InGd₃N (Pm-3m), (110) surface plane
functional: DFT-r2SCAN
work function: 2.62 eV

Zn₂Si₂As₃P (C2), (001) surface plane
functional: r2SCAN+rVV10
surface energy: 1.02 J/m²

clinopyroxene ScNaGe₂O₆
functional: DFT-r2SCAN
density: 4.13 g/cm³
energy above competing phases: -29 meV/atom
cohesive energy: 5.42 eV/atom

Ga₃In₂As₃S₃ (Pmm2), gap: own, wavelength: 589, thickness: 500
functional: r2SCAN+rVV10 with independent particles and r2SCAN+rVV10's gap, at long wavelengths
long-wave refractive index by independent particles: 2.91
long-wave birefringence by independent particles: 0.022

Mg₅Pr₄Ge₆ (Cmc2₁), (130) surface plane
functional: DFT-r2SCAN
surface energy: 0.97 J/m²

Y2MgTe4 (Fd-3m)
functional: Boltzmann equation in r2SCAN
share of the lattice thermal conductivity that is tunnelling between modes at 300 K by the Boltzmann equation in r2SCAN: 3.18 %
ratio of the best direction's lattice thermal conductivity to the worst's at 300 K by the Boltzmann equation in r2SCAN: 1.00
lattice thermal conductivity in its worst direction at 300 K by the Boltzmann equation in r2SCAN: 3.85 W/(m K)
mean width of the phonons, as a share of their frequency, at 300 K by the Boltzmann equation in r2SCAN: 1.13 %
mean lattice thermal conductivity in r2SCAN at 300 K: 3.85 W/(m K)

SrMg2Au4 (I4/mmm)
functional: Ziman's formula (on r2SCAN's electron-phonon coupling, with PBEsol's spin-orbit correction)
rise of the phonon-limited resistivity with temperature at 300 K in r2SCAN, with any correction for spin-orbit coupling: 0.346 % per K

Al₂NiSc (Cmcm)
functional: DFT-r2SCAN
bulk modulus: 114 GPa

AgGaSnS4 (I-4)
functional: DFT-HSE06
calculated band gap: 2.59 eV

ZrNd₂CaN₄ (Fmm2), (101) surface plane
functional: DFT-r2SCAN
surface energy: 0.91 J/m²

ditellurium pentoxide (P2₁)
functional: r2SCAN+rVV10
electrons' distance to the next band at their edge: 2.20 eV
holes' least distance to the next band, among the states near their edge: 0.18 eV
hole mass in the lightest direction: 2.18 mₑ
hole mass in the heaviest direction: 6.57 mₑ
distance from the holes' edge to the other spin's: 0.00 eV
holes' distance to the next band at their edge: 0.53 eV

Sr₂F₅ (R3m), (01-12) surface plane
functional: DFT-r2SCAN
surface energy: 0.39 J/m²